First-principles data

4H-SiC, defect pair of an As substitutional on Si and a vanadium substitutional on Si, 4H polytype, charge 0, spin 1, on the hexagonal site of Si and the quasi-cubic site of Si, about Cs symmetry, nucleus: Si with 4 C at 1.83 to 1.91 Å, 3.1 Å from the atom with the most spin, mean of 2 alike by r²SCAN on HSE06 geometries (remark: the isotropic part lacks core polarization) => ²⁹Si isotropic hf coupling (Axx + Ayy + Azz)/3 -17.1 MHz, anisotropic ²⁹Si hyperfine constant b (A∥ = a + 2b) -0.93 MHz
c-Si, substitutional Be atom, charge -1, spin 1/2, about Cs symmetry, nucleus: Si with 1 Be at 2.33 Å and 3 Si at 2.35 to 2.36 Å, with the most spin by r²SCAN on HSE06 geometries (remark: probably depends on the cell's size; the isotropic part lacks core polarization) => ²⁹Si isotropic hf coupling (Axx + Ayy + Azz)/3 -84.1 MHz, anisotropic ²⁹Si hyperfine constant b (A∥ = a + 2b) -21.0 MHz